Calculated properties

1. Al$_4$Rh$_3$Pt (space group Im-3m): r2SCAN meta-GGA (remark: doubtful: the cell and its end members may not have kept one structure) energy of mixing from RhAl and PtAl in the Pm-3m structure 18.77 meV/atom